Computed values

Calculations on yttrium(III) fluoride [Pm-3m] with DFT (r2SCAN) yield a distance to the next valence band of 0.00 eV.

With DFT (r2SCAN), we obtain for ScCo2RhB [P4/mmm] a quadrupole coupling size (B) of 0.088 MHz and a highest NQR line (B) of 0.044 MHz.

With r2SCAN shifted to the HSE06 gap, we obtain for Na2Mg2P3O9N [P2_13] a refractive index at long wavelengths of 1.59, an electronic permittivity of 2.54, a refractive index at 589 nm of 1.61, a Abbe number of 78, an onset of direct absorption at 1 per μm of 7.87 eV and a theoretical onset above band gap of 0.79 eV.

With r2SCAN shifted to the HSE06 gap, we obtain for Tl2MnTi2S6 [C2/m] a refractive index at 589 nm (at 13° from a) of 2.81, a refractive index at 589 nm (along b) of 3.01 and a refractive index at 589 nm (at 28° from c) of 3.63.